| compound | space group | theory | result |
|---|---|---|---|
| calcium silver osmium oxide (Ca2AgOsO6) | R3 | r2SCAN | electrons per atom (filled shells, Ag 4d) 9.7; band centre from the Fermi level (filled shells, Ag 4d) -2.98 eV; electrons per atom (filled shells, Os 5d) 4.9; band centre from the Fermi level (filled shells, Os 5d) -6.19 eV; electrons per atom (filled shells, O 2p) 5.0; band centre from the Fermi level (filled shells, O 2p) -3.78 eV |
| La-Ag-Zn compound La3Ag5Zn6 | Immm | r2SCAN | electrons per atom (filled shells, La 5d) 2.7; band centre from the Fermi level (filled shells, La 5d) -2.11 eV; electrons per atom (filled shells, La 4f) 0.2; band centre from the Fermi level (filled shells, La 4f) -1.56 eV; electrons per atom (filled shells, Ag 4d) 9.8; band centre from the Fermi level (filled shells, Ag 4d) -5.15 eV |
| C14H6F8Si | C2/c | r2SCAN+rVV10 | electrons per atom (filled shells, Si 3p) 1.8; band centre from the valence band top (filled shells, Si 3p) -3.70 eV; electrons per atom (filled shells, C 2p) 2.6; band centre from the valence band top (filled shells, C 2p) -5.06 eV; electrons per atom (filled shells, H 1s) 0.7; band centre from the valence band top (filled shells, H 1s) -5.17 eV |
| Mn-Rh-Zn compound MnRh3Zn3 | R-3m | r2SCAN | electrons per atom (filled shells, Mn 3d) 5.4; band centre from the Fermi level (filled shells, Mn 3d) -3.04 eV; electrons per atom (filled shells, Rh 4d) 8.7; band centre from the Fermi level (filled shells, Rh 4d) -2.18 eV; electrons per atom (filled shells, Zn 3d) 10; band centre from the Fermi level (filled shells, Zn 3d) -6.83 eV |
| barium iridium boride (BaIr2B2) | Fddd | r2SCAN | electrons per atom (filled shells, Ba 5p) 5.9; band centre from the Fermi level (filled shells, Ba 5p) -13.15 eV; electrons per atom (filled shells, Ir 5d) 7.9; band centre from the Fermi level (filled shells, Ir 5d) -3.55 eV; electrons per atom (filled shells, B 2p) 2.6; band centre from the Fermi level (filled shells, B 2p) -4.02 eV |
| calcium silver zinc silicide (Ca2AgZn4Si3) | P-4m2 | r2SCAN | electrons per atom (filled shells, Ag 4d) 9.8; band centre from the Fermi level (filled shells, Ag 4d) -5.30 eV; electrons per atom (filled shells, Zn 3d) 10; band centre from the Fermi level (filled shells, Zn 3d) -7.81 eV; electrons per atom (filled shells, Si 3p) 4.0; band centre from the Fermi level (filled shells, Si 3p) -3.00 eV |
| PrAgSn | P63mc | r2SCAN | electrons per atom (filled shells, Pr 5d) 2.2; band centre from the Fermi level (filled shells, Pr 5d) -2.35 eV; electrons per atom (filled shells, Ag 4d) 9.7; band centre from the Fermi level (filled shells, Ag 4d) -5.28 eV; electrons per atom (filled shells, Sn 5s) 1.4; band centre from the Fermi level (filled shells, Sn 5s) -7.70 eV |
| Pd-Cu-Al compound Pd3Cu2Al | Cmmm | r2SCAN | electrons per atom (filled shells, Pd 4d) 9.4; band centre from the Fermi level (filled shells, Pd 4d) -3.45 eV; electrons per atom (filled shells, Cu 3d) 9.8; band centre from the Fermi level (filled shells, Cu 3d) -2.39 eV; electrons per atom (filled shells, Al 3p) 2.2; band centre from the Fermi level (filled shells, Al 3p) -4.25 eV |
| ZrNiBC | P4/nmm | r2SCAN | electrons per atom (filled shells, Zr 4d) 2.8; band centre from the Fermi level (filled shells, Zr 4d) -3.95 eV; electrons per atom (filled shells, Ni 3d) 8.8; band centre from the Fermi level (filled shells, Ni 3d) -2.71 eV; electrons per atom (filled shells, B 2p) 2.6; band centre from the Fermi level (filled shells, B 2p) -5.11 eV |
| titanium tin sulfide (Ti6Sn2S) | P-62m | r2SCAN | electrons per atom (filled shells, S 3p) 4.4; band centre from the Fermi level (filled shells, S 3p) -6.48 eV |
| Mg2Rh5SnSi2 | P4/mbm | r2SCAN | electrons per atom (filled shells, Si 3p) 2.8; band centre from the Fermi level (filled shells, Si 3p) -4.74 eV |
| AgInCr4S8 | F-43m | r2SCAN | electrons per atom (filled shells, Ag 4d) 9.7; band centre from the valence band top (filled shells, Ag 4d) -3.18 eV; electrons per atom (filled shells, In 5s) 1.0; band centre from the valence band top (filled shells, In 5s) -6.92 eV; electrons per atom (filled shells, In 5p) 1.5; electrons per atom (filled shells, Cr 3d) 4.7 |
| magnesium titanium indium carbide (MgTi4InC2) | P-6m2 | r2SCAN | electrons per atom (filled shells, Ti 3d) 2.8; band centre from the Fermi level (filled shells, Ti 3d) -2.06 eV; electrons per atom (filled shells, In 5s) 1.2; band centre from the Fermi level (filled shells, In 5s) -5.46 eV; electrons per atom (filled shells, In 5p) 2.3; band centre from the Fermi level (filled shells, In 5p) -2.87 eV |
| Sc-Co-Zn compound ScCo5Zn7 | Imm2 | r2SCAN | electrons per atom (filled shells, Sc 3d) 2.1; band centre from the Fermi level (filled shells, Sc 3d) -2.15 eV; electrons per atom (filled shells, Co 3d) 7.9; band centre from the Fermi level (filled shells, Co 3d) -2.48 eV; electrons per atom (filled shells, Zn 3d) 10; band centre from the Fermi level (filled shells, Zn 3d) -7.52 eV |
| C8H8Ag2N6O7S | Cc | r2SCAN+rVV10 | electrons per atom (filled shells, Ag 4d) 9.8; band centre from the valence band top (filled shells, Ag 4d) -1.65 eV; electrons per atom (filled shells, C 2p) 2.4; band centre from the valence band top (filled shells, C 2p) -5.79 eV; electrons per atom (filled shells, O 2p) 4.6; band centre from the valence band top (filled shells, O 2p) -3.85 eV |
| dysprosium manganese germanide (DyMnGe) | Pnma | r2SCAN | electrons per atom (filled shells, Dy 5d) 2.3; band centre from the Fermi level (filled shells, Dy 5d) -2.25 eV; electrons per atom (filled shells, Mn 3d) 5.5; band centre from the Fermi level (filled shells, Mn 3d) -3.17 eV; electrons per atom (filled shells, Ge 4s) 1.4; band centre from the Fermi level (filled shells, Ge 4s) -9.00 eV |
| Ag2Mo2O5(SeO3)2 | C2/c | r2SCAN | electrons per atom (filled shells, Ag 4d) 9.9; band centre from the valence band top (filled shells, Ag 4d) -1.14 eV; electrons per atom (filled shells, Mo 4d) 3.4; band centre from the valence band top (filled shells, Mo 4d) -4.98 eV; electrons per atom (filled shells, Se 4p) 2.1; band centre from the valence band top (filled shells, Se 4p) -5.49 eV |
| Cu2NbV3(PO4)6 | P1 | r2SCAN+U | electrons per atom (filled shells, Cu 3d) 9.4; band centre from the valence band top (filled shells, Cu 3d) -2.14 eV; electrons per atom (filled shells, Nb 4d) 2.5; band centre from the valence band top (filled shells, Nb 4d) -6.49 eV; electrons per atom (filled shells, V 3d) 3.0; band centre from the valence band top (filled shells, V 3d) -2.98 eV |
| Rb2Zr(PO4)2 | P-3 | r2SCAN | electrons per atom (filled shells, O 2p) 5.0; band centre from the valence band top (filled shells, O 2p) -2.37 eV |
| C10H16Ag2Br4N4 | P2_1/c | r2SCAN+rVV10 | electrons per atom (filled shells, H 1s) 0.7; band centre from the valence band top (filled shells, H 1s) -6.94 eV; electrons per atom (filled shells, Br 4p) 5.6; band centre from the valence band top (filled shells, Br 4p) -1.96 eV |
| Sr-Mg-Al-Sn compound SrMgAl2Sn | Imm2 | r2SCAN | electrons per atom (filled shells, Al 3p) 2.7; band centre from the Fermi level (filled shells, Al 3p) -2.98 eV; electrons per atom (filled shells, Sn 5s) 1.4; band centre from the Fermi level (filled shells, Sn 5s) -8.02 eV; electrons per atom (filled shells, Sn 5p) 3.6; band centre from the Fermi level (filled shells, Sn 5p) -2.81 eV |
| yttrium silver germanide (Y6Ag5Ge) | Cmmm | r2SCAN | electrons per atom (filled shells, Y 4d) 2.1; band centre from the Fermi level (filled shells, Y 4d) -2.07 eV; electrons per atom (filled shells, Ag 4d) 9.7; band centre from the Fermi level (filled shells, Ag 4d) -5.28 eV; electrons per atom (filled shells, Ge 4s) 1.4; band centre from the Fermi level (filled shells, Ge 4s) -8.67 eV |
| BaVO3Cl | Pnma | r2SCAN | electrons per atom (filled shells, Cl 3p) 5.8; band centre from the valence band top (filled shells, Cl 3p) -0.68 eV |
| Y-Zr-Pd-Al compound Y2ZrPd5Al2 | P4/mbm | r2SCAN | electrons per atom (filled shells, Al 3p) 2.2; band centre from the Fermi level (filled shells, Al 3p) -3.30 eV |